formula & space group & system & functional & remark & result \\
\hline
Y$_2$Pd$_2$In(110) & P4/mbm & top layer a half layer of In, then Y & DFT-r2SCAN & - & γ$_{surf}$ 1.37 J/m^2 \\
C12H12Br3N2Sb & P-1 & (001) surface, ending in Br over 2 H, from the bulk band edges & DFT-HSE06 & - & ionization potential 6.01 eV \\
La3GaOS5 & Pnma & (001) surface, ending in S over GaS & DFT-r2SCAN & - & Δz of surface S (positive away from the slab center) -0.02 angstrom \\
LaNiBN & P4/nmm & (110) surface, ending in Ni over LaBN & DFT-r2SCAN & - & E$_{vac}$ − E$_F$ 3.63 eV \\
marcasite RuP$_2$(101) & - & top layer P, then Ru & DFT-r2SCAN & - & Δz of surface P (positive away from the slab center) -0.12 angstrom \\
YBO2Se & Cmc21 & Cr on Y's site, in the growth that favours it most & r2SCAN with HSE06 band edges & further charges may be stable & defect formation enthalpy with the Fermi energy at midgap 1.91 eV \\
Heusler ScPd$_2$In(111) & - & top layer a half layer of In, then Pd & DFT-r2SCAN & - & E$_{vac}$ − E$_F$ 4.43 eV \\
Zr$_4$CuO$_2$(100) & Cmcm & top layer Zr$_4$CuO$_2$, then Zr$_4$CuO$_2$ & DFT-r2SCAN & - & isotropic surface stress f (tensile positive) 1.0 N/m \\